Calculated properties

Sn substituting for Ni at the coincidence interface of NiAl(110) with O-terminated α-quartz SiO2(0001) (substituting for Ni 1.3 Å from the interface plane, one solute atom per 1.74 nm², matched at 15:8 surface cells, rotated by 30°, SiO2 strained by 2.9% and 0.8%) was studied in r²SCAN (remark: not checked against measurements; an idealized interface, with no sites tried inside the SiO2; the partner has distorted), where its energy of the segregated solute minus that of the solute on a substitutional site in bulk NiAl equals -3.64 eV.
Within GGA-PBEsol, Al substituting for Ni at the coincidence interface of NiAl(110) with N-terminated wurtzite AlN(000-1) (one antisite atom per 0.93 nm², matched at 8:11 surface cells, rotated by 12.4°, AlN strained by 3.7% and -2.7%) (remark: not checked against measurements; an idealized interface, with no sites tried inside the AlN) is found to have an E_seg at the most stable segregation site, relative to a substitutional site in bulk NiAl (negative if bound) of -2.20 eV.
Within r²SCAN, Ti replacing Ni at the coincidence heterointerface of NiAl(110) and the Ta-terminated (0001) face of WC-prototype TaN (substituting on the most compressed Ni site, one solute atom per 1.51 nm², matched at 13:20 surface cells, rotated by 16.1°, TaN strained by 1.5% and -0.6%) (remark: not checked against measurements; an idealized interface, with no sites tried inside the TaN) is found to have an energy of the segregated solute minus that of the solute on a substitutional site in bulk NiAl of 0.20 eV.
Ta substituting for Ni at the Σ3 (111)[1-10] symmetric tilt grain boundary in CsCl-type NiAl (substituting for Ni 2.6 Å from the boundary plane, one solute atom per 0.57 nm²) was studied in r²SCAN (remark: not checked against measurements), where its energy of the segregated solute minus that of the solute on a substitutional site in bulk NiAl equals -0.72 eV.